First-principles data

- bare Ru(0001) surface, band of the twist of CH2 bonded to C and three Ru (mixed with the rock of CH3 bonded to C; 2 modes per cell) at the reacting site after the step ZnEt* → Zn* + Et* (earlier: ZnEt2 dissociates at its bond to Et), lateral cell size 1.0 nm²: rev-vdW-DF2 (remark: such values missed their lab check in r2SCAN+rVV10; the product may have lower forms) ω_harm (intensity-weighted mean) 1323 1/cm
- diamond-cubic germanium in Fd-3m, Al at a substitutional site complexed with P at a substitutional site (AlGe–PGe), at the measured lattice, charge 0, C3v symmetry, local vibrational mode: the 3rd highest of 3, 2-fold degenerate: PBEsol harmonic wavenumber for a supercell of 64 lattice sites with single-k-point sampling 329 1/cm
- alpha-cristobalite SiO2 (101) surface carrying 4.9 × 10¹⁴ single silanols/cm², band of the umbrella of CH3 bonded to C (mixed with the wag of CH2 bonded to C and O; 3 modes per cell) at the reacting site after the step O-H* + Hf(OEt)4 → O-Hf(OEt)3* + EtOH, lateral cell size 1.6 nm²: r2SCAN+rVV10 (remark: such values missed their lab check in r2SCAN+rVV10; the product may have lower forms) ω_harm (intensity-weighted mean) 1377 1/cm, harmonic frequency ω of the deuterated analog (D for H) 1065 1/cm
- (111) face of silicon with one hydrogen atom chemisorbed on each outermost atom, band of the Hf-N stretch of N bonded to two C and Hf (mixed with the rock of CH3 bonded to C; 2 modes per cell) at the reacting site after the step Si-H* + Hf(NEtMe)4 → Si-Hf(NEtMe)3* + HNEtMe, lateral cell size 1.2 nm²: r2SCAN+rVV10 (remark: the product may have lower forms) ω_harm (intensity-weighted mean) 581 1/cm, harmonic frequency ω of the deuterated analog (D for H) 505 1/cm
- cubic yttrium sesquioxide in Ia-3, substitutional Ca impurity at the Y site complexed with a substitutional N impurity at the O site (CaY–NO), charge +3, C1 symmetry, local vibrational mode: the 2nd highest of 3, an asymmetric O-N-O stretch: PBEsol at r2SCAN's lattice (remark: its lab check passed, but had no case like this) ω_harm 896 1/cm
- hydroxylated (-111) surface of monoclinic HfO2 with 2.3 terminal OH/nm² and 2.3 bridging OH/nm², band of the antisymmetric C-H stretch of CH2 bonded to Al and C (mixed with the antisymmetric C-H stretch of CH3 bonded to C; one mode per cell) at the reacting site after the step O-H* + AlEt3 → O-AlEt2* + C2H6, lateral cell size 1.3 nm²: r2SCAN+rVV10 (remark: such values missed their lab check in r2SCAN+rVV10; the product may have lower forms) harmonic vibrational wavenumber ν̃ 3011 1/cm, ν_anh (Morse estimate) 2878 1/cm, harmonic frequency ω of the deuterated analog (D for H) 2226 1/cm
- A-type lanthanum sesquioxide, substitutional Al impurity at the La site complexed with a substitutional N impurity at the O site (AlLa–NO), charge +2, at a 4-fold site of O, C1 symmetry, local vibrational mode: the 2nd highest of 5: r2SCAN (remark: its lab check passed, but had no case like this) ω_harm 725 1/cm
- β-Si3N4(0001) functionalized with NH2 at 6.0/nm² and NH at 6.0/nm², band of the antisymmetric Si-N stretch of NH2 bonded to two Si (one mode per cell) at the reacting site after the step N-H* + MoF6 → N-MoF5* + HF, lateral cell size 1.5 nm²: PBEsol (remark: such values missed their lab check in r2SCAN+rVV10; other bonds also changed, which the equation doesn't show; the product may have lower forms; less sure, as it couples to atoms that were held) harmonic vibrational wavenumber ν̃ 730 1/cm
- 4H-SiC(0001), with one OH on each top Si atom, band of the Si-O stretch of OH bonded to Si (the higher in wavenumber of 2 such; one mode per cell) at the reacting site before the step O-H* + MoO2Cl2 → O-MoO2Cl* + HCl, 1.0 nm² cell: r2SCAN+rVV10 (remark: an idealized termination) harmonic vibrational wavenumber ν̃ 926 1/cm, harmonic frequency ω of the deuterated analog (D for H) 923 1/cm
- amorphous InGaZnO4 with 6.9 OH/nm², band of the umbrella of CH3 bonded to Al (2 modes per cell) at the reacting site before the step O-H* + O-AlMe2* → (O)2AlMe* + CH4 (earlier: AlMe3 monomer binds at O-H and loses Me as CH4), lateral cell size 1.2 nm²: rev-vdW-DF2 (remark: such values missed their lab check in r2SCAN+rVV10; one small patch, and a learned potential made the glass) ω_harm (intensity-weighted mean) 1164 1/cm
- monoclinic ZrO2 in P21/c, Li on Zr's site, charge -1, C1 symmetry, local vibrational mode: the only one, mainly a stretch of O-O: r2SCAN (remark: its lab check passed, but had no case like this) ω_harm 869 1/cm, ω_harm (¹⁶O→¹⁸O at defect O) 844 1/cm, ω_harm (¹⁶O → ¹⁸O at an O 1.48 Å from the defect O) 846 1/cm
- w-aluminium nitride, Al vacancy complexed with the H interstitial (V_Al–H_i), charge -1, C1 but nearly Cs symmetry, local vibrational mode: the 2nd highest of 3, a bend or wag of H across its bond to N: r2SCAN ω_harm 1021 1/cm, harmonic vibrational frequency with one ¹⁴N atom 1.03 Å from the defect's H replaced by ¹⁵N 1018 1/cm
- wurtzite gallium mononitride, substitutional B impurity at the Ga site complexed with a substitutional Li impurity at the Ga site (BGa–LiGa), charge -1, C1 symmetry, local vibrational mode: the highest of 9: HSE06 at r2SCAN's lattice (remark: may lie within the host's longitudinal optical band) ω_harm 806 1/cm
- hydroxylated α-Al2O3(0001), with 15.3 bridging OH per nm², band of the symmetric Mo-F stretch of F bonded to Mo (mixed with the Al-O stretch of OH bonded to two Al; bend of OH bonded to two Al; one mode per cell) at the reacting site before the step O-H* + O-MoF5* → (O)2MoF4* + HF (earlier: MoF6 binds at O-H and loses F as HF), 1.4 nm² cell: PBEsol (remark: such values missed their lab check in r2SCAN+rVV10; less sure, as it couples to atoms that were held) harmonic vibrational wavenumber ν̃ 673 1/cm
- bare Mo(110), band of the up-and-down vibration of H bonded to three Mo (mixed with the in-plane vibration of H bonded to three Mo; one mode per cell) at the reacting site after the step OMe* → H2C=O* + H* (earlier: OMe is adsorbed alone), 1.1 nm² cell: PBEsol (remark: such values missed their lab check in r2SCAN+rVV10; the product may have lower forms) harmonic vibrational wavenumber ν̃ 1132 1/cm
- O-covered W(110) (2×1, 0.5 ML, threefold hollows), band of the symmetric Si-C stretch of CH3 bonded to Si (one mode per cell) at the reacting site after the step SiMe3(NMe2) → SiMe3* + NMe2*, lateral cell size 1.1 nm²: r2SCAN+rVV10 (remark: such values missed their lab check in r2SCAN+rVV10; the product may have lower forms) harmonic vibrational wavenumber ν̃ 628 1/cm, harmonic frequency ω of the deuterated analog (D for H) 562 1/cm